HSE06-D3(BJ)//r2SCAN+rVV10 run on amorphous SiO2 film surface with an areal OH density of 4.1/nm², reaction [C4H9O3P]H* + Hf(MeCp)2Me(OMe) → [C4H9O3P]Hf(MeCp)2(OMe)* + CH4 (Hf(MeCp)2Me(OMe) = methoxo(methyl)bis(methylcyclopentadienyl)hafnium) at a full inhibitor layer of butylphosphonic acid (bound by BuPO3H2 + OH* → PC4H10O3* + H2O; 3.4 per nm²), 1.45 nm² supercell (remark: not checked against measurements; one patch of a glass that a learned potential made; the slab has a lower form; the top may be a constrained point on the way into the layer) finished: ΔETS (vs. separated reactants) = 0.58 eV